First-principles data

Q: What does r2SCAN give for Cu1 Ge1 Ni6 [No. 225]?
A: The volume is 11 Å³/atom.

Q: What does r²SCAN+rVV10 give for Nb1 S1 Se1 [No. 62]?
A: The volume is 21 Å³/atom.

Q: What does LDA give for Cu4 In1 Sc1 [No. 216]?
A: The volume is 14 Å³/atom.

Q: What does r2SCAN give for Fe2 Mg2 Ti3 [No. 139]?
A: The volume is 17 Å³/atom.

Task: estimate the r²SCAN+rVV10 result for Li1 S2 Sc1 [No. 166].
Answer: volume 18 Å³/atom

Task: estimate the HSEsol result for Al31 As16 Bi2 Sb15 [No. 1].
Answer: volume 26 Å³/atom

Task: estimate the r2SCAN result for Zr3Ni2Si3 [P-62m].
Answer: volume 16 Å³/atom

Task: estimate the r2SCAN result for Ag2 Hg7 Nb2 Pb5 S4 [No. 156].
Answer: volume 24 Å³/atom

Q: What does r2SCAN give for SrHfTeO6 [P312]?
A: The volume is 15 Å³/atom.

Task: estimate the r2SCAN result for Hf1 La1 Mn1 O6 Ti1 [No. 13].
Answer: volume 12 Å³/atom

Task: estimate the r2SCAN result for La3 Pd4 Zn7 [No. 12].
Answer: volume 19 Å³/atom

Task: estimate the r2SCAN result for Ru1 S4 Sc5 [No. 87].
Answer: volume 18 Å³/atom